DFT results

According to DFT-PBEsol, Ge3SnO8 (space group C2/m, No. 12) (remark: doubtful) has a direction-averaged optical dielectric constant of 4.527 and a static refractive index n(0) averaged over directions of 2.128.
At the DFT-PBE level, hafnium oxide (space group P4_2/nmc, No. 137) (at a pressure of 10 GPa) shows a direction-averaged optical dielectric constant of 5.072. Measurements on HfO2 (phase not stated) at ambient pressure find an electronic permittivity of 4 (refractive index squared).
At the DFT-PBEsol level, AlBaGeH (space group P3m1, No. 156) (remark: doubtful) shows a direction-averaged optical dielectric constant of 15.37 and a static refractive index n(0) averaged over directions of 3.921.
According to PBE+D3(BJ), CdHgBr4 (space group P-4m2) (-0.75% biaxial strain in the (001) plane) has a direction-averaged optical dielectric constant of 4.299.
According to PBE+D3(BJ), GaInSSe (space group R3m, No. 160) (+1.5% strain applied along the [11-20] axis) (remark: doubtful) has a direction-averaged optical dielectric constant of 7.751 and a static refractive index n(0) averaged over directions of 2.784.
According to DFT-PBEsol, C (space group Fd-3m) (at 2 GPa) has a direction-averaged optical dielectric constant of 5.790, a static refractive index n(0) averaged over directions of 2.406 and an optical birefringence (extraordinary minus ordinary) of 0.000. Experimentally, C (diamond, Fd-3m) at ambient pressure has an electronic permittivity of 5.5 (table mostly at 300 K) and a refractive index of 2.419 (visible). Experimentally, C (graphite, P63/mmc) at ambient pressure has a size of the birefringence of 0.5 (single crystal).
At the DFT (LDA) level, Rb4Br3Cl (space group Im-3m, No. 229) shows a direction-averaged optical dielectric constant of 2.973, a static refractive index n(0) averaged over directions of 1.724 and an optical birefringence (extraordinary minus ordinary) of 0.000.
According to DFT-PBE, Zn3MgTe4 (space group Pmm2, No. 25) (remark: doubtful) has a direction-averaged optical dielectric constant of 8.040 and a static refractive index n(0) averaged over directions of 2.836.